Simulation summary

compound	method	remark	result
niobium diselenide (0001) (P6₃/mmc) covered by trinickel boride (010) (Pnma)	r2SCAN+rVV10	-	separation work 2.30 J m⁻²; shortest distance across the interface 2.18 angstrom; contact potential difference Φ(Ni₃B) − Φ(NbSe₂) -0.94 eV
ceria(111) (Fm-3m) covered by tantalum disulfide (0001) (P6₃/mmc)	r2SCAN+rVV10	this method failed a lab check: work of separation	separation work 0.37 J m⁻²
lanthanum scandate (100) with an iron(110) overlayer	r2SCAN+rVV10	this method failed a lab check: a work of adhesion's change between two substrates	ideal work of separation (W_sep) 1.80 J m⁻²; adhesion work (no more than twice the surface energy of the metal) 1.80 J m⁻²; contact angle θ 111 deg
P-62m TaN(10-11) on I4/mmm BaO2(001)	r2SCAN+rVV10	this method failed a lab check: work of separation	separation work 4.24 J m⁻²